We ran DFT (r2SCAN) on Al on the Si site at the Si-terminated NiSi2(111)/Si-terminated 3C-SiC(111) coincidence interface (solute on an Si site, 2.5 Å from the interface, 1.13 nm²/solute, 9:13 matched surface cells, rotated 13.9°, SiC strained by 2.9%/2.9%) (remark: not checked against measurements; an idealized interface, with no sites tried inside the SiC) and found that its E_seg relative to a substitutional site in bulk NiSi2 (negative if bound) is 0.30 eV.